interstitial N near the interface of SiO2 on Si3N4, 1.7 Å into the amorphous SiO2 from interface 1, bonded to 3 Si at charge +1, bonded to 2 Si at charge -3 | r2SCAN (remark: one site in one model; includes a wider rearrangement of the stack; the defect moves or rebonds away from this site; not converged with the cell's size; its depth differs with its charge; the same calculation in HSE06 missed its lab check) | (0/-1) charge transition level above the VBM of amorphous Si3N4 0.31 eV | (-1/-3) charge transition level above the VBM of amorphous Si3N4 1.09 eV
H_i point defect near the interface of a-Al2O3 on a-Si3N4, depth of 1.1 Å in amorphous Si3N4 from interface 2, 1 O neighbor(s) in charge state +1, 1 Al and 1 Si neighbor(s) in charge state -1 | HISS (remark: one site in one model; a metastable level in HSE06; the same calculation in HSE06 missed its lab check) | (0/-1) charge transition level above the VBM of amorphous Si3N4 1.45 eV